Within r²SCAN, F6 Fe2 K1 (space group #15) is found to have a net magnetic moment of 0.00 μB/atom. Within LDA (VWN), 1T-vanadium ditelluride (+3% axial strain along [0001] at fixed cross-section) is found to have a net magnetic moment of 0.00 μB/atom. Within PBEsol, Co2 Cu1 Ni1 (space group #187) is found to have a net magnetic moment of 1.00 μB/atom. Within r²SCAN, C14 Laves phase TiFe2 (space group P63/mmc) (remark: doubtful) is found to have a net magnetic moment of 1.14 μB/atom. Ag1 Co2 Ni1 (space group #156) (+1% axial strain along [0001] at fixed cross-section) was studied in PBEsol, where its net magnetic moment equals 0.96 μB/atom. Al1 Co1 Ru1 (space group #216) was studied in PBEsol, where its net magnetic moment equals 0.70 μB/atom. Br1 Cl1 Cr1 (space group #129) was studied in PBE, where its net magnetic moment equals 1.33 μB/atom. Within HSE06, cesium chromium trichloride (CsCrCl3) (space group #194) is found to have a net magnetic moment of 0.80 μB/atom. kieserite-type H2CoSeO5 ((001) biaxial strain, ε = -3%) was studied in PBE+U, where its net magnetic moment equals 0.33 μB/atom. Fe2 Ge2 Lu1 Mn2 (space group #18) was studied in PBE, where its net magnetic moment equals 0.00 μB/atom. Within PBE, MgFeO2 (space group R-3m) (-0.8% biaxial strain in the (0001) plane) is found to have a net magnetic moment of 1.00 μB/atom. KLaZrRuO6 (space group F-43m) was studied in r²SCAN, where its net magnetic moment equals 0.20 μB/atom. B2 Fe3 Ni1 (space group #63) ((001) biaxial strain, ε = -2%) was studied in PBEsol, where its net magnetic moment equals 0.86 μB/atom. Within PBEsol, Al1 Cu2 Ni1 (space group #225) (fixed Cu2NiSn cell) is found to have a net magnetic moment of 0.00 μB/atom. B4 Co3 Ni5 (space group #38) ((001) biaxial strain, ε = -2%) was studied in PBEsol, where its net magnetic moment equals 0.14 μB/atom. FeCo2Cu (space group P4/mmm) (on the lattice of FeCo2Pd) was studied in LDA, where its net magnetic moment equals 1.45 μB/atom.